{"formula": "CrCu8(001) slab", "sg": "#139", "case": "d_slab = 3.6 Å", "xc": "r2SCAN", "average nearest-neighbor distance [angstrom]": 2.457, "slab thickness between the outermost nuclei [angstrom]": 2.223, "minimum distance between any two atoms [angstrom]": 2.437}
{"formula": "Ta5Mo2(101) slab", "sg": "#139", "case": "d_slab = 9.6 Å", "xc": "r2SCAN", "average nearest-neighbor distance [angstrom]": 2.716, "slab thickness between the outermost nuclei [angstrom]": 8.698, "minimum distance between any two atoms [angstrom]": 2.616}
{"formula": "CsRbBr2F2(100) slab", "sg": "#107", "case": "d_slab = 10.4 Å", "xc": "HSE06", "average nearest-neighbor distance [angstrom]": 2.491, "slab thickness between the outermost nuclei [angstrom]": 15.01, "minimum distance between any two atoms [angstrom]": 2.157}
{"formula": "Mg2Zn3S4Se(100) slab", "sg": "#44", "case": "d_slab = 7.8 Å", "xc": "HSE06", "average nearest-neighbor distance [angstrom]": 2.335, "slab thickness between the outermost nuclei [angstrom]": 6.442, "minimum distance between any two atoms [angstrom]": 2.286}
{"formula": "Ta2W(10-11) slab", "sg": "#164", "case": "d_slab = 9.2 Å", "xc": "r2SCAN", "average nearest-neighbor distance [angstrom]": 2.673, "slab thickness between the outermost nuclei [angstrom]": 8.221, "minimum distance between any two atoms [angstrom]": 2.592}
{"formula": "HgZn4S3Te2", "sg": "R3m", "case": "(11-20) surface, 8.1 Å film", "xc": "r2SCAN", "average nearest-neighbor distance [angstrom]": 2.368, "slab thickness between the outermost nuclei [angstrom]": 7.036, "minimum distance between any two atoms [angstrom]": 2.249}
{"formula": "BaN3Cl(010) slab", "sg": "#11", "case": "d_slab = 4.4 Å", "xc": "HSE06", "average nearest-neighbor distance [angstrom]": 1.851, "slab thickness between the outermost nuclei [angstrom]": 3.788, "minimum distance between any two atoms [angstrom]": 1.152}
{"formula": "Cu2Al(001) slab", "sg": "#141", "case": "d_slab = 5.6 Å", "xc": "r2SCAN", "average nearest-neighbor distance [angstrom]": 2.526, "slab thickness between the outermost nuclei [angstrom]": 3.555, "minimum distance between any two atoms [angstrom]": 2.515}